- amorphous phase of In-Ga-Zn-O with 5:1:3 cation stoichiometry, O atom (of a hydroxyl; neighbours In at 2.18 Å (which has 6 O), In at 2.20 Å (5 O), Zn at 2.33 Å (5 O); H at 0.983 Å; 0.98 Å from the defect) at interstitial H (charge +1; as a hydroxyl; nearest metals In at 2.5 Å, In at 2.7 Å, Zn at 2.8 Å, In at 2.9 Å and In at 3.0 Å), smeared by 1 eV, energy axis anchored to the peak position measured for ZnO: LAK with a full core hole on r²SCAN geometries (remark: not checked against measurements; a learned potential made the glass) peak cross-section of the O K-edge absorption (1st of 2 peaks) 1.13 Mb, peak cross-section of the O K-edge absorption (2nd of 2 peaks) 0.90 Mb
- the gas-phase dissociative electron attachment e⁻ + AsH2(NHtBu) → AsH(NHtBu) + H⁻: CCSD(T)//ωB97X-D3(BJ) (remark: not checked against measurements) thermochemical threshold energy at 0 K 2.14 eV
- GaN [P63mc], wurtzite structure, in tension along [10-10], other stresses relaxed: r2SCAN true tensile stress (at 1% tensile strain) 3.01 GPa, true tensile stress (at 2.5% tensile strain) 7.54 GPa, true tensile stress (at 5% tensile strain) 14.8 GPa, true tensile stress (at 7.5% tensile strain) 21.7 GPa, true tensile stress (at 10% tensile strain) 27.8 GPa, true tensile stress (at 12.5% tensile strain) 33.2 GPa
- HCO adspecies on the Si-terminated (011) surface of IrSi (cell axes b < a < c): optB88-vdW//rev-vdW-DF2 (remark: the same calculation in rev-vdW-DF2 missed its lab check) formation energy (against CH4(g), H2O(g) and H2(g)) 0.97 eV